Calculated properties

formula & system & functional & remark & result \\
\hline
($\bar{1}$11)-oriented monoclinic HfO$_{2}$ with a hydroxylated surface holding 2.3 terminal OH, 2.3 bridged OH and 2.3 H$_{2}$O per square nanometre & C atom (bonded to O and 2 C; one of 2 alike) of intact adsorbed acetylacetone (enol), adsorbed at a surface density of 0.76 × 10¹⁴ per cm² & r²SCAN ΔSCF on r²SCAN+rVV10 geometries & not checked against measurements; at best metastable, as a reacted form is lower; less sure, as electrons probably drifted into a level that the hole pulls down & ΔE$_{B}$ C 1s vs. gas-phase Hacac C bonded to O and 2 C (C–O 1.25 Å, C–C 1.43–1.50 Å) -0.09 eV; final-state (screening) part of the C 1s shift (relative to C bonded to O and 2 C in gaseous Hacac, C-O 1.25 Å, C-C 1.43 to 1.50 Å) -1.45 eV \\
low-cristobalite SiO$_{2}$ (101) facet terminated by single silanols at 4.9/nm² & C atom (in C10H31N5Ta; bonded to 3 H and N; one of 10 alike) of reacted Ta(NMe2)5 (turned into C10H31N5Ta (with H from the slab, on O)), adsorbed at a surface density of 0.61 × 10¹⁴ per cm² & r²SCAN ΔSCF on r²SCAN+rVV10 geometries & not checked against measurements; other products may be lower & carbon 1s core-level binding-energy shift relative to C bonded to 3 H and N in gaseous Ta[N(CH3)2]5 0.21 eV; initial-state part of the C 1s shift (relative to C bonded to 3 H and N in gaseous Ta(NMe2)5) 0.79 eV \\